First-principles data

Task: estimate the DD-PBE0 on HSE06 geometries result for Os on Ge's site in rutile GeO2 (P42/mnm) (charge 0, spin 1, about D2h symmetry, nucleus: Os with 6 O at 1.95 to 1.97 Å, part of the defect and with the most spin) (remark: transition-metal guests' couplings missed their lab check; the orbital term is left out, and may be large; the isotropic part lacks core polarization).
Answer: ¹⁸⁹Os anisotropic hyperfine parameter b (A∥ = a + 2b) 44.1 MHz

Task: estimate the PBEsol on HSE06 geometries result for osmium substituting for zirconium in monoclinic ZrO2 (#14) (charge +1, spin 3/2, about C1 symmetry, nucleus: Os with 6 O at 1.90 to 2.04 Å, part of the defect and with the most spin) (remark: transition-metal guests' couplings missed their lab check; the orbital term is left out, and may be large; the isotropic part lacks core polarization).
Answer: ¹⁸⁹Os anisotropic hyperfine parameter b (A∥ = a + 2b) 5.95 MHz